Calculated properties

| compound | space group | case | theory | remark | ΔE_sub [eV] |
|---|---|---|---|---|---|
| IrGe4 | No. 152 | Bi substituting for Ge (site 2 of 3), 1 out of 24 | TM | doubtful: it includes the strain energy of another functional's geometry | 0.77 |
| La2Ni3PtGe4 | C222 | Al substituting for Ge (site 1 of 3), 1 in 12 | PET-OMAD-S (machine-learned potential) | - | 0.17 |